Simulation summary

PBE0+D3(BJ)-ATM gives C<sub>5</sub>Si<sub>4</sub>Sn (R3m, #160) (under an applied pressure of 12 GPa) a calculated smallest direct gap of 4.259 eV.